First-principles data

Q: What does LAK give for Mg2Ge2As3P [No. 5] (remark: doubtful: it includes the strain energy of another functional's geometry)?
A: The E_mix (ref. MgGeP2 and MgGeAs2, both I-42d) is 3.573 meV/atom.